Simulation summary

Formula	Symmetry	Case	Functional	Remark	Result
Mg$_8$ScPt$_6$	R$\bar{3}$, #148	(0001) surface plane, d$_{slab}$ = 10.8 Å	r²SCAN	-	work function 3.32 eV
Mg2Pt5As2	P4/mmm	-	HSE	doubtful: it includes the strain energy of another functional's geometry	formation energy per atom -0.63 eV per atom
ordered InP$_{0.6}$Sb$_{0.4}$	C2, #5	(100) surface plane, d$_{slab}$ = 19.4 Å	r²SCAN+D3(BJ)	-	IP 4.51 eV
Co2AlSi2	P-3m1	Mo substituting for Co, 5.56% Mo	r²SCAN	-	density of states within about 0.4 eV of the Fermi energy 0.369 states/eV per atom
CsNa$_2$Bi	P$\bar{3}$m1, #164	-	GGA-PBEsol	-	lowest zone-center optical phonon frequency (negative if imaginary) 27.26 1/cm
CuAgGa$_2$Se$_4$	I$\bar{4}$, #82	-	GGA-PBEsol	-	mean atomic volume 22.9 Å³/atom
InSbSe3	-	neutral Se vacancy (next to 1 In and 2 Sb) in a sheet, 20-atom cell	HSEsol	doubtful	computed largest gap near E$_F$ 0.390 eV
Y4PtZn2Al	R-3m	(11-20) surface, 9.9 Å film	HSE	-	work function 3.41 eV
InGa3PAs3	R3m	neutral As-on-P antisite, 32-atom cell	HSE	-	computed largest gap near E$_F$ 0.894 eV; computed energy gap between occupied and unoccupied states 0.894 eV
ordered InP$_{0.5}$Sb$_{0.5}$	P1, #1	neutral P antisite on the Sb site (P$_{\mathrm{Sb}}$) (site 2 of 2), 36-atom cell, μ$_i$ = μ$_i$(pure element)	HSE	doubtful: it includes the strain energy of another functional's geometry	formation enthalpy -0.02 eV
Rh$_2$CoSe$_6$	C2/m, #12	(110) surface plane, d$_{slab}$ = 14.3 Å	HSE	-	computed bandgap energy 0.00 eV
Zr$_3$RhCo$_2$Ga$_3$	-	(10$\bar{1}$0) slab, ≈12-Å-thick layer with the outermost Co substituted by Ni, indices in the ordered crystal's lattice basis	optB88-vdW	-	computed bandgap energy 0.00 eV
InAlNSb	P3m1, #156	-	PET-OMAD-S (machine-learned potential)	-	formation energy per atom -0.01 eV per atom
pyrite-type SiN$_2$	-	Zn atom occupying a Si lattice site (Zn$_{\mathrm{Si}}$), 1 of 16 replaced	r²SCAN+rVV10	-	total spin moment per cell 1.999 Bohr magnetons; maximum local spin moment 0.215 Bohr magnetons
Co$_4$Ni$_5$	I4/mmm, #139	-	HSE	-	density of states within about 0.2 eV of the Fermi energy 0.351 states/eV per atom; spin polarization near E$_F$ -43.18 %; maximum local spin moment 2.025 Bohr magnetons
SnCo$_3$Ge$_2$	P6/mmm, #191	-	r²SCAN	-	density of states within about 0.4 eV of the Fermi energy 0.427 states/eV per atom
NbPd$_5$Ag$_2$	Fmmm, #69	-	HSE	-	density of states within about 0.4 eV of the Fermi energy 0.340 states/eV per atom
ordered K$_2$Mg$_{0.5}$Cd$_{0.5}$Sn	P$\bar{6}$m2, #187	(11$\bar{2}$0) surface plane, d$_{slab}$ = 10.4 Å	r²SCAN+rVV10	-	IP 2.88 eV
Pt2AuAg8	C2/m	-	HSEsol	-	density of states within about 0.4 eV of the Fermi energy 0.258 states/eV per atom
NaNbO3	Pmc21	neutral O vacancy (site 1 of 4), 40-atom cell	HSE	doubtful	total spin moment per cell 0.000 Bohr magnetons
GaGe$_2$Sb	I$\bar{4}$2d, #122	neutral vacant Ge site (Vac$_{\mathrm{Ge}}$), supercell size: 32 atoms	HSE	-	density of states within about 0.4 eV of the Fermi energy 0.030 states/eV per atom
Ga$_5$N$_2$As$_3$	C2, #5	neutral vacant Ga site (Vac$_{\mathrm{Ga}}$) (site 3 of 3), supercell size: 30 atoms	r²SCAN	-	maximum displacement of a host atom from its unrelaxed position 0.445 Å
Sr$_2$Rh$_3$PdGe$_4$	P$\bar{4}$m2, #115	neutral Rh antisite on the Ge site (Rh$_{\mathrm{Ge}}$) (site 3 of 3), 30-atom cell, μ$_i$ = μ$_i$(pure element)	r²SCAN+SOC	doubtful: it includes the strain energy of another functional's geometry	formation enthalpy 1.85 eV
ordered Mg$_{0.75}$Zn$_{0.25}$O	P4/nmm, #129	(100) surface plane, d$_{slab}$ = 7.5 Å	GGA-PBEsol	-	computed bandgap energy 1.02 eV
PdAu$_3$In	C2/c, #15	Al atom occupying an In lattice site (Al$_{\mathrm{In}}$), 1 of 6 replaced	r²SCAN	-	density of states within about 0.4 eV of the Fermi energy 0.278 states/eV per atom
V$_3$FeGaSe$_8$	R3m, #160	neutral vacant Se site (Va$_{\mathrm{Se}}$) (next to 1 Fe, 1 Ga and 2 V), supercell size: 26 atoms	HSE	-	total spin moment per cell 13.83 Bohr magnetons; maximum local spin moment 3.393 Bohr magnetons
Al6PAs3Sb2	P3m1	neutral Sb vacancy (site 1 of 2), 48-atom cell	GGA-PBEsol	doubtful: the moment doesn't fit the electron count, so bands are partly filled on this k-mesh	total spin moment per cell 0.778 Bohr magnetons; maximum local spin moment 0.086 Bohr magnetons
Fe$_5$Ir	P4/mmm, #123	-	GGA-PBEsol	-	C$_{13}$ 182.9 GPa; C$_{33}$ 306.2 GPa; C$_{44}$ 155.0 GPa; maximum local spin moment 2.287 Bohr magnetons; Hill-averaged Poisson ratio 0.284; polycrystalline P-wave velocity 5.508 km/s
Fe$_2$HfF$_8$	I$\bar{4}$2m, #121	(110) surface plane, d$_{slab}$ = 7.0 Å	r²SCAN	-	IP 5.72 eV
Ta$_5$Nb$_5$C$_2$N$_3$	P3m1, #156	-	r²SCAN	-	unit-cell parameter a 3.114 Å; c 24.45 Å
Mg2RhBiO6	R3	neutral Mg interstitial, 40-atom cell	HSE	-	computed largest gap near E$_F$ 2.091 eV; computed energy gap between occupied and unoccupied states 0.039 eV
ordered MgSe$_{0.5}$Te$_{0.5}$	R3m, #160	(11$\bar{2}$0) surface plane, d$_{slab}$ = 19.7 Å	GGA-PBEsol	-	IP 5.73 eV